- gaseous FeCl(CO)2, name: dicarbonylchloroiron: ωB97M-V//ωB97X-D3(BJ) (remark: not checked against measurements; a ground state's spin is unsure; spin-contaminated) electron affinity at the fixed neutral geometry 1.40 eV